Calculated properties

With mBEEF, we obtain for the (001) facet of orthorhombic HfPtGe (No. 62) (11.5 Å thick film) a computed bandgap energy of 0.00 eV.